compound & symmetry & case & functional & remark & result & experiment \\
\hline
hexagonal PuSb & P6$_3$/mmc, no. 194 & - & DFT-PBEsol & - & density ρ 10.12 g/cm³; mean distance to the closest neighbouring atom 3.107 Å; a-axis lattice constant 4.396 Å; unit cell dimension c 7.172 Å; min. NN distance for Pu 3.107 Å & PuSb (fcc, Fm-3m): density = 9.86 g/cm³ \\
RaAg2SiS4 & I222 & - & DFT-HSE06 & - & a-axis lattice constant 6.631 Å; b-axis length 7.092 Å; unit cell dimension c 8.240 Å; density ρ 5.126 g/cm³; mean distance to the closest neighbouring atom 2.370 Å; shortest Ag–X distance (X in the first shell) 2.484 Å & - \\
Sr3RuO6 & C2/m & - & DFT-r2SCAN & - & a-axis lattice constant 10.01 Å; b-axis length 5.875 Å; unit cell dimension c 5.998 Å; density ρ 5.193 g/cm³; mean distance to the closest neighbouring atom 2.090 Å; β (conventional cell) 123.5 deg & - \\
La3Y2LuO9 & P3m1 & -0.75% biaxial strain in the (10-10) plane & SG4 & - & computed energy band gap 3.29 eV & - \\
monoclinic Pd$_3$Rh & C2/m, no. 12 & - & MS-PBEl & doubtful: it includes the strain energy of another functional's geometry & energy per atom referenced to the Pmmn structure -61.76 meV atom⁻¹ & - \\
rhombohedral Sn$_3$In$_2$Ni$_3$ & R$\bar{3}$m, no. 166 & - & MACE-MPA-0 (machine-learned potential) & - & volume 19.8 Å³/atom & - \\
orthorhombic Pt$_3$Pd$_3$W$_2$ & C222, no. 21 & - & DFT-r2SCAN & - & volume 15.0 Å³/atom & - \\
tetragonal Ag$_2$Pd$_5$Mg & I4/mmm, no. 139 & - & DFT-HSE06 & - & DOS within ~0.2 eV of E$_F$ 0.433 states/eV per atom; Voigt–Reuss–Hill shear modulus 46.13 GPa; VRH Young's modulus 123.7 GPa; elastic modulus C$_{11}$ 161.6 GPa; elastic modulus C$_{12}$ 117.2 GPa; elastic modulus C$_{13}$ 109.2 GPa & - \\
In3Al2Sb2As3 & Imm2 & +1% biaxial strain in the (010) plane & DFT-HSE06 & - & computed direct gap E$_g$,dir 0.640 eV & - \\
Hg4STe3 & P-43m & - & SOGGA11-X & - & computed direct gap E$_g$,dir 1.318 eV & - \\
tetragonal Ir$_7$Ni & I4/mmm, no. 139 & - & GFN1-xTB (tight binding) & - & elastic modulus C$_{44}$ 75.40 GPa; Poisson's ratio (Hill) 0.323; polycrystalline longitudinal sound velocity 3.825 km s⁻¹; transverse acoustic velocity v$_T$ in polycrystalline form 1.954 km s⁻¹; elastic-constant Debye temperature T$_D$ 264.9 K & - \\
Ag3SbTe4 & C2/m & - & r2SCAN-L & doubtful: it includes the strain energy of another functional's geometry & E$_{form}$ -0.06 eV/atom & - \\
orthorhombic Cu$_2$Sr$_2$O$_5$ & Pbam, no. 55 & ε_[001] = -3%, uniaxial & DFT-PBEsol & - & volume 12.0 Å³/atom & - \\
RuB & P-6m2 & at 3 GPa & DFT (LDA) & - & DOS within ~0.2 eV of E$_F$ 0.261 states/eV per atom; average electron speed at the Fermi level 6.903 10⁵ m/s & - \\
monoclinic Rb$_2$I$_3$Br & C2/m, no. 12 & constrained to the K$_2$I$_3$Br lattice & DFT-PBEsol & doubtful & directional harmonic mean hole mass ⟨1/m$_h$*⟩⁻¹ 1.468 mₑ & - \\
cubic AgCr$_2$Se$_4$ & Fd$\bar{3}$m, no. 227 & parallel magnetic moments & DFT-r2SCAN & - & volume 21.7 Å³/atom & - \\